DFT results

formula & space group & case & functional & remark & a$_{iso}$(⁷³Ge) [MHz] & uniaxial part (A∥ − A$_{iso}$)/2 of the Ge-73 hyperfine tensor [MHz] \\
\hline
Ge-I & - & Y on a lattice site, at the measured lattice, charge 0, spin 1/2, about C3v symmetry, nucleus: Ge with 4 Ge at 2.46 to 2.52 Å, 2.52 Å from the atom with the most spin, mean of 3 alike & HSE06 hybrid DFT & this charge is never the stable one; probably depends on the cell's size; sensitive to the k-mesh; the isotropic part lacks core polarization & -11.1 & -1.64 \\
rutile GeO$_{2}$ & P4$_{2}$/mnm & substitutional Sb on the Ge site paired with a missing Ge atom, charge -2, spin 1/2, about C1 symmetry, nucleus: Ge with 6 O at 1.87 to 1.94 Å, 3.27 Å from the atom with the most spin & r2SCAN on HSE06 geometries & the isotropic part lacks core polarization & 1.89 & -0.08 \\